Nd on the Al site at the 180° domain boundary on the (10-10) plane in wurtzite AlN, IDB* zigzag wall, q = 0, 93 Å² of wall per defect by r2SCAN on r2SCAN+rVV10 geometries (remark: not checked against measurements) => binding energy to the wall (positive if they attract) 0.046 eV, size of its energy difference between the two domains 0.000 eV
amorphous InGaZnO4 quenched at 3 K/ps, Ga atom (bonded to 4 O; 3.31 Å from the defect) at an O vacancy (charge 0; the missing O was bonded to 2 In and 1 Ga; nearest metals Ga at 1.6 Å, In at 1.8 Å, In at 2.4 Å, Ga at 3.3 Å and Zn at 3.4 Å) by LAK on r2SCAN geometries (remark: such values missed their lab check; a learned potential made the glass) => quadrupole coupling C_Q of ⁷¹Ga -17.7 MHz
LaCl3(10-10), top La atom (originally bonded to 8 Cl) carrying 2 acac (the surface has 2 Cl fewer), 1.96 nm² cell by r2SCAN+rVV10 => Bader charge of the La atom 2.19 e, total Bader charge of the ligands -1.37 e, outward displacement of the La atom -0.05 Å, length of the La atom's shortest bond to the surface 2.87 Å, number of the La atom's remaining bonds to the surface 6
pristine Cu(111), reaction [C2HN3]H* + RuO4 → [C2HN3]ORuO2(OH)* at a full inhibitor layer of 1,2,4-triazole (bound by triazole → C2H2N3* + ½ H2; 5.4 per nm²), in-plane cell area 1.48 nm², pressure of the gas 10 Pa by transition-state theory on optB88-vdW//r2SCAN+rVV10 (remark: not checked against measurements; from a constrained structure, not a true saddle; with estimated vibrations) => log10 of the rate constant of the reaction from the adsorbed state in s⁻¹ (250 °C) -0.5
Ar + Zn system (two neutral atoms in free space), lowest state identified, spin-unrestricted SCF by scalar-relativistic r2SCAN => net number of unpaired spins (1.8 Å apart) 0.00, net number of unpaired spins (2 Å apart) 0.00, net number of unpaired spins (2.2 Å apart) 0.00, net number of unpaired spins (2.4 Å apart) 0.00, net number of unpaired spins (2.6 Å apart) 0.00, net number of unpaired spins (2.8 Å apart) 0.00
CHC adlayer on the Mo/Si-terminated (110) surface of tetragonal MoSi2, simulation cell of 1.25 nm² in the surface plane by r2SCAN+rVV10//rev-vdW-DF2 (remark: not checked against measurements; at best metastable in rev-vdW-DF2; lies above a mixture of thinner and denser layers in rev-vdW-DF2) => mean formation energy per adsorbate (7.2 per nm², against CH4(g) and H2(g)) 4.02 eV
Hf [P6_3/mmc], four-layer cubic inclusion on (0001), both boundaries taken together by RPBE on r2SCAN geometries (remark: not checked against measurements) => fault energy 560 mJ/m²
amorphous Al2O3 on an amorphous In3GaZn2O8 substrate, O atom (bonded to 1 H at 0.98 Å, 1 Al at 2.01 Å and 1 In at 2.12 Å; bonded to the added H; 0.7 Å into the amorphous In3GaZn2O8 from the interface) at an O vacancy with added 2 H (charge +2; 2.0 Å into the amorphous In3GaZn2O8 from the interface) in a stack by HSE06 (remark: one small model of the interface; includes a wider rearrangement of the stack; the passivant doesn't stay bonded at the defect) => intrinsic-atomic-orbital (IAO) charge of O (ground state) -0.75 e
reaction of [SiH2(BH3)(SiH2OH)]⁻ with CH3C(O)OOH in water to give [SiH2(BH3)(OSiH2OH)]⁻ and CH3COOH, un-ionized molecules at 1 M in pure water, without explicit solvation by PBE0-D3(BJ)/SMD//B3LYP-D4 (remark: checked against only a few measurements) => Gibbs energy of reaction at 25 °C -507.8 kJ/mol
amorphous indium gallium zinc oxide with an atomic ratio of In:Ga:Zn = 1:2:1, O atom (of a hydroxyl; neighbours Ga at 1.92 Å (which has 5 O), Zn at 2.07 Å (5 O); H at 0.971 Å; 0.97 Å from the defect) at interstitial H (charge -1; as a hydroxyl; nearest metals Ga at 2.4 Å, Zn at 2.5 Å, Zn at 2.5 Å, In at 2.6 Å and Ga at 2.8 Å) by r2SCAN (remark: not checked against measurements; a learned potential made the glass; metals trap two of the electrons, and in HSE06 such forms are almost never as stable as charge +1; without the cell's charged background, about 0.2 eV higher per unit of positive charge; with the core hole its sign may differ) => initial-state O 1s binding-energy shift (relative to its element's mean in the defect-free film) 0.78 eV, initial-state O 1s binding-energy shift (relative to the same atom without the defect) 1.00 eV
SiI3 transfer from adsorbed cyclo[C(CH2CH3)(SiI3)CHCHCHCH] to the Ru/Si-terminated (110) surface of CsCl-type RuSi to leave adsorbed EtCp by RPBE//rev-vdW-DF2 (remark: a lower path, on which other bonds change too, may exist; only an estimate, as no saddle converged) => energy of the transition state relative to the gas-phase reactant 1.47 eV
OH/Si(111) at 1 ML coverage (one OH atop each surface Si), band of the torsion of OH bonded to Si (mixed with the motion of the slab's own bonds; 6 modes per cell), lateral cell size 1.2 nm² by PBEsol (remark: an idealized termination) => harmonic wavenumber (intensity-weighted mean) 312 cm-1
amorphous SiO2 with 4.1 OH/nm², reaction MoF6 → MoF5* + F* at a full inhibitor layer of butylphosphonic acid (bound by BuPO3H2 + OH* → PC4H10O3* + H2O; 3.4 per nm²), lateral cell area: 1.45 nm² by rev-vdW-DF2//r2SCAN+rVV10 (remark: not checked against measurements; an unconfirmed saddle; one patch of a glass that a learned potential made; the slab has a lower form) => transition-state energy (relative to the separated reactants) 1.21 eV, activation barrier (from the adsorbed state) 1.73 eV
pristine Ru(0001), reaction [C2H3O2]* + Ru(PhEt)(Et-chd) → [C2H3O2]Ru(PhEt)* + Et-chd (Ru(PhEt)(Et-chd) = (1-ethyl-1,4-cyclohexadiene)(ethylbenzene)ruthenium) at a full inhibitor layer of acetic acid (bound by AcOH → C2H3O2* + ½ H2; 7.6 per nm²), in-plane cell area 1.57 nm², pressure of the gas 10 Pa by transition-state theory on rev-vdW-DF2//r2SCAN+rVV10 (remark: not checked against measurements; a higher saddle may lie on the way; from a constrained structure, not a true saddle; with estimated vibrations) => log10 of the net rate per site in s⁻¹, ignoring competing reactions (150 °C) -37.0, log10 of the net rate per site in s⁻¹, ignoring competing reactions (250 °C) -30.0, log10 of the net rate per site in s⁻¹, ignoring competing reactions (350 °C) -25.2
gas-phase dissociation HfCp2H → HfCp2 + H by ωB97M-V//ωB97X-D3(BJ) (remark: not checked against measurements; a ground state's spin is unsure) => bond dissociation energy at 0 K 3.45 eV
amorphous indium gallium zinc oxide with an atomic ratio of In:Ga:Zn = 1:3:2, O atom (bonded to 2 Ga and 1 Zn; 2.71 Å from the defect) at an O vacancy holding two H (charge 0; as two H on metals; the missing O was bonded to 1 Ga and 3 Zn; nearest metals Ga at 1.8 Å, Zn at 2.0 Å, Zn at 2.2 Å, Zn at 2.2 Å and Ga at 3.0 Å) by r2SCAN (remark: such values missed their lab check; a learned potential made the glass) => quadrupole coupling C_Q of ¹⁷O 4.66 MHz, field-gradient asymmetry η 0.34
Hf(HCl)NCl on the Hf/N-terminated (100) surface of HfN by rev-vdW-DF2 (remark: this method missed its lab check; the program warned about an electronic state) => formation energy (against Hf(s), HCl(g), NH3(g) and H2(g)) -2.86 eV
gas-phase reaction TiCl3(NHEt) → TiHCl3 + HN=CHMe by r2SCAN-D4//PBE0-D3(BJ) (remark: not checked against measurements) => reaction enthalpy at 298 K 231.3 kJ/mol
gas-phase reaction InCl2(OSiMe3) → InCl2 + OSiMe3 by PBE0-D3(BJ) => In-O distance to the leaving ligand in the reactant 1.945 Å, total Wiberg-Mayer bond order to the leaving ligand 0.80, relaxed force constant of the bond that breaks 336 N/m, Bader charge on the leaving ligand in the reactant -0.60 e, electronic dissociation energy to unrelaxed fragments 353 kJ/mol
β-Si3N4, S_N, 3-fold Si-coordinated N site, mean distance 1.73 Å, total magnetic moment 1 μB for q = 0 and 0 μB for q = -1 by HISS (remark: one charge is never the lowest (negative U); this method missed its lab check) => transition level above valence band (0/-1) 4.36 eV, transition level below conduction band (0/-1) 2.26 eV
the gas-phase dissociative electron attachment e⁻ + CoCl(CO)2 → Co(CO)2 + Cl⁻ by r2SCAN-D4//ωB97X-D3(BJ) (remark: not checked against measurements; the double hybrid and the other functionals disagree) => thermochemical threshold energy at 0 K 0.33 eV
Mg-substituted polar orthorhombic Hf0.5Zr0.5O2 with Mg on 3.12% of cation sites and 1.56% of the O sites vacant to compensate it, cell and ions relaxed to zero stress, single Zr16Hf15MgO63 SQS cell by HSE06 (remark: not checked against measurements) => theoretical band gap (counting any defect levels) 5.3 eV
vacuum-separated Hf0.5Zr0.5O2 (001) slab containing 2 cation planes and constructed from the antipolar orthorhombic structure (space group Pbca), 10.0 x 5.2 x 5.1 Å reference cell for hkl, interleaved Hf and Zr planes, uncovered surfaces by r2SCAN+rVV10 (remark: not checked against measurements; the film left that phase as it relaxed, and what it became depends on the search) => excess stress per face along the cell's 5.24 Å edge (positive if tensile) 1.98 N/m, excess stress per face perpendicular to the cell's 5.24 Å edge (positive if tensile) 0.65 N/m, magnitude of the shear excess stress per face along the cell's 5.24 Å edge 2.55 N/m
an isolated pair of neutral Be and Fe atoms, lowest electronic state found, relative to the separate atoms by scalar-relativistic CCSD(T) (remark: not checked against measurements) => interaction energy (1.6 Å apart) 1.560 eV, interaction energy (1.8 Å apart) 0.459 eV, interaction energy (2 Å apart) 0.078 eV
aqueous conversion of [Sn(H2O)5]²⁺ (roughly square pyramidal, singlet) to [Sn(H2O)6]²⁺ (pentagonal pyramidal, singlet), any H2O consumed or released counted as liquid water by r2SCAN-D4/SMD//B3LYP-D4 with no outer waters (remark: not checked against measurements) => standard Gibbs energy change at 25 °C 5.4 kJ/mol
gas-phase dissociation CuH(vtms)⁻ → CuH⁻ + SiMe3(vinyl), vtms: vinyltrimethylsilane by ωB97M-V//ωB97X-D3(BJ) (remark: not checked against measurements) => dissociation energy at 0 K 1.29 eV
otherwise hydrogen-terminated 4H-SiC(000-1) surface with steps one bilayer high, reaction PH2* → PH* + H* (decomposition of an adsorbed fragment; the group's H moves to a surface Si atom that is two bonds from its site) at two neighbouring atoms of a step's edge (Si-PH2 and bare Si), 2.62 nm² slab cell by transition-state theory on RPBE//r2SCAN+rVV10 (remark: r2SCAN+rVV10 missed its lab check on barriers) => log10 of the rate constant of crossing the barrier in s⁻¹ (1100 °C) 11.7, log10 of the rate constant of crossing the barrier in s⁻¹ (1350 °C) 11.9, log10 of the rate constant of crossing the barrier in s⁻¹ (1600 °C) 12.0
gaseous N-methylmethanimine (MeNCH2), C atom (bonded to 3 H and N), isolated molecule by RPBE ΔSCF on r2SCAN+rVV10 geometries => core-level C 1s binding energy (from the vacuum level, calibrated to one measured line) 291.55 eV, core-level C 1s binding-energy shift (relative to C bonded to 4 H in gaseous CH4) 0.71 eV
chlorine-doped SnO2 (space group P42/mnm) with 3.12% of the oxygen substituted (1.7×10²¹ dopant atoms/cm³), periodically arranged neutral dopants, cell fixed to the undoped r2SCAN one, site point group mm2, spin-orbit interaction omitted by LAK on r2SCAN geometries (remark: the same calculation in HSE06 missed its lab check; another form is close in energy, and other methods may prefer it) => theoretical change in the band gap (undoped host with as many electrons in jellium) -0.004 eV, rise of the absorption edge (undoped host with as many electrons in jellium) 1.777 eV, optical effective mass (undoped host with as many electrons in jellium) 0.453 m_e, unscreened plasma energy (undoped host with as many electrons in jellium) 2.29 eV
vacuum-separated ZrO2 (001) slab containing 6 cation planes and constructed from the antipolar orthorhombic structure (space group Pbca), ε∥ = +3% (biaxial), both faces clean, (hkl) in the 10.1 × 5.3 × 5.1 Å setting by r2SCAN+rVV10 (remark: not checked against measurements) => spacing between cation layers 1 and 2 (counted from the surface, mean of both faces) 2.565 Å, spacing between cation layers 2 and 3 (counted from the surface, mean of both faces) 2.519 Å, spacing between cation layers 3 and 4 (counted from the surface, mean of both faces) 2.502 Å
clean (100) facet of the cubic polymorph of TaN (distorted structure), surface Ta atom (bonded to 5 N, and to C of the adsorbate; 0.6 Å below the adsorbate-free surface's top heavy atom; one of 2 alike) beside intact adsorbed hexafluoroacetylacetone (enol), 0.65 nm⁻² coverage by r2SCAN ΔSCF on r2SCAN+rVV10 geometries (remark: its lab check passed, but had no case like this; the thin slab distorts; the surface is metastable, as it has a lower form; the slab is probably too thin, so it may be 0.4 eV off; its calibration, in a metal, may not carry over) => core-level Ta 4f7/2 binding energy (from the Fermi level, calibrated to one measured line) 23.81 eV
a Si dangling bond (backed by two N and one O) with added OH near the interface of Si4O5N2 on Si(001), 1.9 Å into the amorphous Si4O5N2 from interface 1 by HSE06 (remark: one site in one model; the site was built around H, so may be tight; a lower structure may be missing; not checked against measurements) => passivation reaction energy (negative if exothermic) exchanging atoms with O2 molecules and H2 molecules (Fermi level at mid-gap of Si) -4.62 eV, passivation reaction energy (negative if exothermic) from H2O, releasing 1/2 H2 (Fermi level at mid-gap of Si) -2.01 eV